La2NIBr2 (C2/m)
functional: r2SCAN+rVV10
calculated spin-orbit-corrected direct band-gap energy: 2.16 eV

KCa2AcTe4 (P2/m)
functional: r2SCAN+rVV10
calculated spin-orbit-corrected direct band-gap energy: 1.12 eV

KBaPaO4 (I4mm)
functional: r2SCAN meta-GGA
calculated spin-orbit-corrected direct band-gap energy: 3.33 eV

BaZrWO6 (P-31c)
functional: r2SCAN meta-GGA
calculated spin-orbit-corrected direct band-gap energy: 3.76 eV

RbK4AuP2 (P63/mmc)
functional: r2SCAN+rVV10
calculated spin-orbit-corrected direct band-gap energy: 0.83 eV

HgCdPCl2 (C2/m)
functional: r2SCAN+rVV10
calculated spin-orbit-corrected direct band-gap energy: 2.82 eV

Rb2HgBe2Br6 (P-1)
functional: r2SCAN+rVV10
calculated spin-orbit-corrected direct band-gap energy: 4.49 eV

Cs2TiI4Cl2 (C2/m)
functional: r2SCAN+rVV10
calculated spin-orbit-corrected direct band-gap energy: 1.12 eV

AgCuI2 (Pmn21)
functional: r2SCAN+rVV10
calculated spin-orbit-corrected direct band-gap energy: 1.30 eV

W2MoSe2S4 (P3m1)
functional: r2SCAN+rVV10
calculated spin-orbit-corrected direct band-gap energy: 0.52 eV

Tl3BiSb2Te6 (C2/m)
functional: r2SCAN+rVV10
calculated spin-orbit-corrected direct band-gap energy: 0.18 eV

Ba2HgF6 (Immm)
functional: r2SCAN meta-GGA
calculated spin-orbit-corrected direct band-gap energy: 3.56 eV

Rb2TlInCl4 (P2/m)
functional: r2SCAN+rVV10
calculated spin-orbit-corrected direct band-gap energy: 3.13 eV

NaBiP4O12 (P21/c)
functional: r2SCAN meta-GGA
calculated spin-orbit-corrected direct band-gap energy: 4.50 eV

CsYTeSe (R3m)
functional: r2SCAN+rVV10
calculated spin-orbit-corrected direct band-gap energy: 1.89 eV

NaTl3In2Cl6 (C2/m)
functional: r2SCAN+rVV10
calculated spin-orbit-corrected direct band-gap energy: 1.79 eV

Cs3Ca2HgF9 (P-3m1)
functional: r2SCAN meta-GGA
calculated spin-orbit-corrected direct band-gap energy: 4.35 eV

AuTeI (P21/c)
functional: r2SCAN+rVV10
calculated spin-orbit-corrected direct band-gap energy: 0.99 eV
experiment: optical gap 0.9 eV (approximate value, spectral reflectance)

SbSCl9 (R-3m)
functional: r2SCAN+rVV10
calculated spin-orbit-corrected direct band-gap energy: 2.12 eV

SrLaAuTe3 (Cmcm)
functional: r2SCAN+rVV10
calculated spin-orbit-corrected direct band-gap energy: 1.16 eV

In2Te3 (C2/m)
functional: r2SCAN+rVV10
calculated spin-orbit-corrected direct band-gap energy: 1.01 eV
experiment: In2Te3 (F-43m): smallest direct gap 1.14 eV (298 K)

Cs4PbF6 (R-3c)
functional: r2SCAN meta-GGA
calculated spin-orbit-corrected direct band-gap energy: 4.63 eV

C12H14I2N2 (P21/c)
functional: r2SCAN+rVV10
calculated spin-orbit-corrected direct band-gap energy: 1.21 eV

LiTlS2 (I-42d)
functional: r2SCAN meta-GGA
calculated spin-orbit-corrected direct band-gap energy: 1.59 eV

Cs6Au3BrCl2 (C2/m)
functional: r2SCAN+rVV10
calculated spin-orbit-corrected direct band-gap energy: 3.24 eV

YAuO3 (Pbcm)
functional: r2SCAN meta-GGA
calculated spin-orbit-corrected direct band-gap energy: 2.47 eV

Ba2ZnZrTe5 (Cmc21)
functional: r2SCAN+rVV10
calculated spin-orbit-corrected direct band-gap energy: 0.18 eV

PoCl6F2 (P-1)
functional: r2SCAN+rVV10
calculated spin-orbit-corrected direct band-gap energy: 0.54 eV

K3Sn(HF2)F6 (C2/c)
functional: r2SCAN meta-GGA
calculated spin-orbit-corrected direct band-gap energy: 6.34 eV

NaAlPo2 (I4/mcm)
functional: r2SCAN+rVV10
calculated spin-orbit-corrected direct band-gap energy: 0.90 eV

Cd3(TeO3)2Br2 (C2/m)
functional: r2SCAN+rVV10
calculated spin-orbit-corrected direct band-gap energy: 3.08 eV

C2H8I2N4S2 (C2/c)
functional: r2SCAN+rVV10
calculated spin-orbit-corrected direct band-gap energy: 2.46 eV